Computed values

1. tetragonal Ta₄Nb₄Ru (I4/mmm): r2SCAN+rVV10, for its lowest face surface energy γ 2.79 J/m², workfunction ϕ 4.82 eV
2. orthorhombic W₂NiB₂ (Immm): r2SCAN, for its lowest face surface energy γ 3.16 J/m², workfunction ϕ 5.01 eV
3. hexagonal CaHg₂ (P6/mmm): r2SCAN+rVV10, for its lowest face surface energy γ 0.80 J/m², workfunction ϕ 3.38 eV
4. Y5GeS4 (I4/m): r2SCAN+rVV10, for its lowest face surface energy γ 0.88 J/m², workfunction ϕ 2.62 eV
5. rhombohedral InSbTe₂ (R3m): r2SCAN+rVV10, for its lowest face surface energy γ 0.26 J/m²
6. orthorhombic Sc₄Ga₃Si (Pmm2): r2SCAN, for its lowest face surface energy γ 1.01 J/m², workfunction ϕ 3.21 eV
7. cubic HfOs (Pm-3m): r2SCAN, for its lowest face surface energy γ 2.84 J/m², workfunction ϕ 4.54 eV
8. tetragonal Ta₃Te₂ (I4/mmm): r2SCAN+rVV10, for its lowest face surface energy γ 0.25 J/m², workfunction ϕ 3.77 eV
9. HfZr5C5 (Cm): r2SCAN, for its lowest face surface energy γ 1.85 J/m², workfunction ϕ 3.45 eV
10. orthorhombic TaMn₂B₄ (Immm): r2SCAN, for its lowest face surface energy γ 2.19 J/m², workfunction ϕ 3.40 eV
11. tetragonal TmCoSi (P4/nmm): r2SCAN, for its lowest face surface energy γ 0.85 J/m², workfunction ϕ 3.02 eV
12. fcc Fe₂₃B₆: r2SCAN, for its lowest face surface energy γ 2.40 J/m², workfunction ϕ 4.08 eV
13. tetragonal ErAgSb₂ (P4/nmm): r2SCAN+rVV10, for its lowest face surface energy γ 0.90 J/m², workfunction ϕ 4.61 eV
14. orthorhombic bismuth orthovanadate: r2SCAN, for its lowest face surface energy γ 0.34 J/m², ionisation potential (IP) of the facet 7.70 eV
15. hexagonal Zr₅Sb₃Se (P6₃/mcm): r2SCAN+rVV10, for its lowest face surface energy γ 1.12 J/m², workfunction ϕ 3.94 eV
16. β1-trinickel silicide: r2SCAN, for its lowest face surface energy γ 2.17 J/m², workfunction ϕ 5.08 eV